Calculated properties

According to r²SCAN+U, Sr4Fe4O11 in Cmmm (for T = 600 K) has a cubic anharmonicity of the forces at classical thermal amplitudes as a percentage of the harmonic term of 23, a 100 × τ_4ph⁻¹/τ_total⁻¹ for heat-carrying modes of 22 and a coherences' conductivity κ_C as a percentage of total lattice thermal conductivity of 40. According to r²SCAN, LaAlO3 in Imma (for T = 300 K) has a cubic anharmonicity of the forces at classical thermal amplitudes as a percentage of the harmonic term of 11, a 100 × τ_4ph⁻¹/τ_total⁻¹ for heat-carrying modes of 10 and a coherences' conductivity κ_C as a percentage of total lattice thermal conductivity of 8. At the r²SCAN level, Nd2O2(O2) in C2/m (for T = 600 K) shows a cubic anharmonicity of the forces at classical thermal amplitudes as a percentage of the harmonic term of 26, a 100 × τ_4ph⁻¹/τ_total⁻¹ for heat-carrying modes of 9 and a coherences' conductivity κ_C as a percentage of total lattice thermal conductivity of 5. At the r²SCAN+U level, Li2NiO3 in C2/m (for T = 300 K) shows a cubic anharmonicity of the forces at classical thermal amplitudes as a percentage of the harmonic term of 15, a 100 × τ_4ph⁻¹/τ_total⁻¹ for heat-carrying modes of 13 and a coherences' conductivity κ_C as a percentage of total lattice thermal conductivity of 5.